Calculations on Rh15PdCd7LiO32 [R3m] with the Wannier-Mott model (on r2SCAN's masses and permittivity) (remark: by the Wannier-Mott model) yield a calculated electron–hole binding energy counted in the optical gap E_opt of 0.17 eV.